{"formula": "As2B5InN4", "sg": "Cm", "xc": "rev-vdW-DF2", "remark": "doubtful: the cell's symmetry or starting geometry may have kept it from a lower structure", "formation energy [eV/atom]": 0.0}
{"formula": "ordered W0.5Mo0.5Se2", "sg": "P-6m2", "xc": "DFT (LDA)", "hole eff. mass (directional harmonic avg.) [m0]": 0.887}
{"formula": "C2TaV", "sg": "P-6m2", "case": "under an applied pressure of 3 GPa", "xc": "DFT (r2SCAN)", "total density of states (TDOS) at EF [states/eV per atom]": 0.402, "mean magnitude of the group velocity on the Fermi surface [10⁵ m/s]": 4.451}
{"formula": "Au2PbP2", "sg": "Cmcm", "case": "+1.5% biaxial strain in the (010) plane", "xc": "PET-OMat-S (machine-learned potential)", "ΔE vs. the undeformed cell [meV/atom]": 4.333, "average in-plane normal stress (+ tensile, − compressive) [GPa]": 2.089}
{"formula": "GeSb2O6", "sg": "P-31m", "xc": "DFT-PBEsol", "remark": "without LO-TO splitting", "highest-frequency Γ mode without LO–TO splitting [1/cm]": 634}
{"formula": "Ba2CuO3", "sg": "Immm", "xc": "DFT-PBEsol", "near-Fermi-level density of states (DOS, window half-width ≈ 0.2 eV) [states/eV per atom]": 0.115}
{"formula": "Fe3Ge4SiY2", "sg": "C2/c", "xc": "DFT-PBE", "computed band gap on the k-point mesh, which may exceed the true gap (0 if below 0.1 eV) [eV]": 0.00}
{"formula": "HfIn3N4", "sg": "Pm-3m", "xc": "DFT-PBEsol", "mass per unit volume [g cm⁻³]": 9.493, "average nearest-neighbor distance ⟨dNN⟩ [Å]": 2.331, "cell parameter a [Å]": 4.661, "average distance from the In site to its 6 nearest neighbors [Å]": 2.331}
{"formula": "HfO8Sn2Zr", "sg": "Pmmm", "xc": "optB88-vdW", "computed lowest direct band-gap energy E_dir [eV]": 1.688}
{"formula": "ordered Si0.5Sn0.5", "sg": "R-3m", "xc": "DFT-PBEsol", "average volume per atom [Å3/atom]": 27}
{"formula": "LaLuO3", "sg": "P-3m1", "xc": "DFT-PBEsol", "lowest q = 0 optical phonon frequency ν_opt (minus sign if imaginary) [1/cm]": 60.25, "one-third of the trace of the high-frequency dielectric tensor": 4.781, "n_avg (long-wavelength limit, mean over directions)": 2.187, "signed birefringence (nε − nω)": -0.032}
{"formula": "zinc blende CdTe", "sg": "F-43m", "case": "under biaxial strain of +1% in the (111) plane", "xc": "B3LYP", "computed E_gap [eV]": 1.6, "measured": "unstrained CdTe (F-43m): band gap = 1.5 eV (bulk)"}
{"formula": "Hg2MgS3", "sg": "P3m1", "xc": "DFT-PBEsol", "remark": "doubtful: the gap is so narrow that the bands may be inverted", "electron effective mass m* [m0]": 0.04}
{"formula": "CoRu2", "sg": "Fm-3m", "xc": "optB88-vdW", "near-Fermi-level density of states (DOS, window half-width ≈ 0.2 eV) [states/eV per atom]": 1.541, "mean magnitude of the group velocity on the Fermi surface [10⁵ m/s]": 3.076, "near-EF spin polarization [%]": -15.20, "largest on-site spin moment [Bohr magnetons]": 0.897}
{"formula": "BBa2Cl17Zr6", "sg": "I4/m", "case": "under an applied pressure of 0.5 GPa", "xc": "RPBE", "computed E_gap [eV]": 1.1}
{"formula": "NbNi2Si4Ta", "sg": "Pmmm", "case": "under an applied pressure of 2.5 GPa", "xc": "DFT-PBEsol", "near-Fermi-level density of states (DOS, window half-width ≈ 0.2 eV) [states/eV per atom]": 0.303}